AlInPAs in I4<sub>1</sub>md, tetragonal by DFT (r2SCAN) => electronic density of states near the Fermi level (within about 0.2 eV) 0.333 states/eV per atom
Fe<sub>2</sub>YGeP in I4mm, tetragonal by AM05 => electronic density of states near the Fermi level (within about 0.2 eV) 0.567 states/eV per atom
HgSn<sub>4</sub>Se<sub>5</sub> in I4/mmm, tetragonal, keeping the Pb<sub>4</sub>HgSe<sub>5</sub> lattice by GAM => electronic density of states near the Fermi level (within about 0.2 eV) 0.339 states/eV per atom
ZrScP<sub>2</sub> in R-3m, rhombohedral, +2.4% strain applied along the [0001] axis by DFT (PBEsol) => electronic density of states near the Fermi level (within about 0.2 eV) 0.384 states/eV per atom, mean Fermi speed 6.184 10⁵ m/s, E<sub>strained</sub> − E<sub>unstrained</sub> 4.110 meV/atom, uniaxial stress (tension positive) 3.178 GPa
NiCo<sub>2</sub>Ge<sub>3</sub> in P4/mmm, tetragonal by PBEsol+SOC => electronic density of states near the Fermi level (within about 0.2 eV) 0.699 states/eV per atom, largest local magnetic moment (spin contribution) 0.620 μ_B, largest orbital moment magnitude on any atom 0.031 μ_B
TaK<sub>2</sub>I<sub>6</sub> in Fm-3m, cubic by DFT (PBEsol) => electronic density of states near the Fermi level (within about 0.2 eV) 0.807 states/eV per atom
CdAu<sub>2</sub>GeSe<sub>4</sub> in Amm2, orthorhombic by hybrid DFT (HSE06) => electronic density of states near the Fermi level (within about 0.2 eV) 0.223 states/eV per atom
SnHg2F6 in P-62m by SCAN => electronic density of states near the Fermi level (within about 0.2 eV) 0.101 states/eV per atom
Al<sub>3</sub>Pd<sub>7</sub> in C2/m, monoclinic, biaxially strained by -2.4% in the (010) plane by hybrid DFT (HSE06) => electronic density of states near the Fermi level (within about 0.2 eV) 0.231 states/eV per atom, E<sub>strained</sub> − E<sub>unstrained</sub> 11.84 meV/atom, mean in-plane normal stress in the tension-positive convention -5.692 GPa
AlCuNiTi in P-3m1, trigonal by r2SCAN+rVV10 => electronic density of states near the Fermi level (within about 0.2 eV) 0.473 states/eV per atom
Cu<sub>4</sub>AgSc in F-43m, cubic by HLE17 => electronic density of states near the Fermi level (within about 0.2 eV) 0.606 states/eV per atom
Ru<sub>5</sub>MoSi<sub>4</sub> in P4/mmm, tetragonal by DFT (PBEsol) => electronic density of states near the Fermi level (within about 0.2 eV) 0.310 states/eV per atom, polycrystalline shear modulus in the Voigt-Reuss-Hill approximation 123.8 GPa, Young's modulus (Voigt–Reuss–Hill average) 324.2 GPa, elastic stiffness coefficient c<sub>11</sub> 528.1 GPa, elastic stiffness coefficient c<sub>12</sub> 145.4 GPa, elastic stiffness coefficient c<sub>13</sub> 177.5 GPa
TaMoNiAl in F-43m, +0.75% uniaxial strain along [001] by SOGGA => electronic density of states near the Fermi level (within about 0.2 eV) 0.504 states/eV per atom, mean Fermi speed 2.377 10⁵ m/s, E<sub>strained</sub> − E<sub>unstrained</sub> 0.431 meV/atom, uniaxial stress (tension positive) 1.342 GPa
NiTa<sub>2</sub>TiSi<sub>4</sub> in Pmm2, orthorhombic, under an applied pressure of 3 GPa by DFT-LDA => electronic density of states near the Fermi level (within about 0.2 eV) 0.665 states/eV per atom
Pd<sub>3</sub>Pt<sub>2</sub>Fe<sub>3</sub> in P-4m2, tetragonal, keeping the Fe<sub>3</sub>Pt<sub>2</sub>Ni<sub>3</sub> lattice by DFT (r2SCAN) => electronic density of states near the Fermi level (within about 0.2 eV) 0.627 states/eV per atom, spin polarization near the Fermi level -52.44 %, largest local magnetic moment (spin contribution) 3.153 μ_B
FeCoPI in Pmm2 by r2SCAN+rVV10 => electronic density of states near the Fermi level (within about 0.2 eV) 0.515 states/eV per atom, mean Fermi speed 3.200 10⁵ m/s
FePtPdMn in I-4m2 by DFT (PBEsol) => electronic density of states near the Fermi level (within about 0.2 eV) 0.692 states/eV per atom, mean Fermi speed 3.017 10⁵ m/s, spin polarization near the Fermi level 41.50 %, largest local magnetic moment (spin contribution) 3.469 μ_B
Co<sub>3</sub>ScB<sub>2</sub> in P6/mmm, hexagonal by DFT (PBEsol) => electronic density of states near the Fermi level (within about 0.2 eV) 0.521 states/eV per atom
Ta2V3W in R-3m, +2% biaxial strain in the (11-20) plane by hybrid DFT (HSE06) => electronic density of states near the Fermi level (within about 0.2 eV) 0.309 states/eV per atom, E<sub>strained</sub> − E<sub>unstrained</sub> 13.91 meV/atom, mean in-plane normal stress in the tension-positive convention 6.924 GPa
211 MAX phase AlTa<sub>2</sub>C, under an applied pressure of 5 GPa by HSE12s+SOC => electronic density of states near the Fermi level (within about 0.2 eV) 0.298 states/eV per atom
Ni<sub>3</sub>Ag<sub>3</sub>Co<sub>2</sub> in Amm2, orthorhombic by DFT-LDA => electronic density of states near the Fermi level (within about 0.2 eV) 1.037 states/eV per atom, spin polarization near the Fermi level -67.83 %, largest local magnetic moment (spin contribution) 1.652 μ_B
ZrPd3 in Pm-3m, on the lattice of YPd3 by SCAN => electronic density of states near the Fermi level (within about 0.2 eV) 0.471 states/eV per atom, mean Fermi speed 2.293 10⁵ m/s
rock salt gallium telluride, uniaxial [110] strain of +1%, laterally clamped by LAK => electronic density of states near the Fermi level (within about 0.2 eV) 0.426 states/eV per atom, mean Fermi speed 10.71 10⁵ m/s, E<sub>strained</sub> − E<sub>unstrained</sub> 0.806 meV/atom, uniaxial stress (tension positive) 0.864 GPa
GaAgPdPt in P4mm, tetragonal by hybrid DFT (HSE06) => electronic density of states near the Fermi level (within about 0.2 eV) 0.215 states/eV per atom, mean Fermi speed 10.78 10⁵ m/s, polycrystalline shear modulus in the Voigt-Reuss-Hill approximation 52.56 GPa, Young's modulus (Voigt–Reuss–Hill average) 141.1 GPa, elastic stiffness coefficient c<sub>11</sub> 234.0 GPa, elastic stiffness coefficient c<sub>12</sub> 99.40 GPa
MoPtPdCu in F-43m by AM05 => electronic density of states near the Fermi level (within about 0.2 eV) 1.104 states/eV per atom, mean Fermi speed 2.249 10⁵ m/s
Sn<sub>5</sub>AuCo<sub>4</sub> in P4/mmm, tetragonal, keeping the Co<sub>4</sub>AuGa<sub>5</sub> lattice by MS-PBEl => electronic density of states near the Fermi level (within about 0.2 eV) 0.496 states/eV per atom, spin polarization near the Fermi level -41.19 %, largest local magnetic moment (spin contribution) 0.663 μ_B
Pd<sub>3</sub>MnLa<sub>2</sub>P<sub>4</sub> in P-4m2, tetragonal by hybrid DFT (HSE06) (remark: not the ground state) => electronic density of states near the Fermi level (within about 0.2 eV) 0.210 states/eV per atom, spin polarization near the Fermi level 14.89 %, largest local magnetic moment (spin contribution) 4.267 μ_B
Al<sub>5</sub>NiCo<sub>2</sub> in I4mm, tetragonal, -1.2% strain applied along the [100] axis by DFT-LDA => electronic density of states near the Fermi level (within about 0.2 eV) 0.534 states/eV per atom
Al<sub>3</sub>TaTi<sub>2</sub> in Cmmm, orthorhombic, uniaxial [100] strain of -3.6%, laterally clamped by DFT-LDA => electronic density of states near the Fermi level (within about 0.2 eV) 0.688 states/eV per atom
ZnCu<sub>4</sub>Zr in F-43m, cubic by DFT-LDA => electronic density of states near the Fermi level (within about 0.2 eV) 0.269 states/eV per atom
NiPtFe<sub>3</sub>Cu in Pmm2, orthorhombic, under an applied pressure of 2.5 GPa by DFT (PBEsol) => electronic density of states near the Fermi level (within about 0.2 eV) 0.679 states/eV per atom, spin polarization near the Fermi level -47.40 %, largest local magnetic moment (spin contribution) 2.681 μ_B
GaCoFe in P3m1, trigonal by DFT-LDA => electronic density of states near the Fermi level (within about 0.2 eV) 0.587 states/eV per atom, spin polarization near the Fermi level -13.78 %, largest local magnetic moment (spin contribution) 2.524 μ_B